DFT results

[CHGNet 0.3.0 (machine-learned potential)] MgPd (Pm-3m, #221), lattice parameters set to MgAg values (remark: without LO-TO splitting): ω_max(Γ) = 125 1/cm
[MACE-MPA-0 (machine-learned potential)] WCrSb2 (P-6m2, #187) (remark: not the ground state; doubtful: it relaxed to a cell whose proportions differ from the given one's by over 8%; without LO-TO splitting): ω_max(Γ) = 201 1/cm
[DFT (PBE)] In2SbAs (P-4m2, #115), +3% strain along [001], no Poisson relaxation (remark: without LO-TO splitting): ω_max(Γ) = 187 1/cm
[MACE-MPA-0 (machine-learned potential)] TiCu (P-6m2, #187), ε_biax = -2.4% in the (0001) plane, all other strains zero (remark: without LO-TO splitting): ω_max(Γ) = 249 1/cm